DFT results

[LAK on r²SCAN geometries] amorphous In-Ga-Zn oxide (In:Ga:Zn = 1:2:1), Ga atom (bonded to 4 O at 1.81 to 1.90 Å), defect-free, quenched sample 3 (remark: such values missed their lab check; a learned potential made the glass): ⁷¹Ga quadrupole coupling constant (C_Q) = -26.0 MHz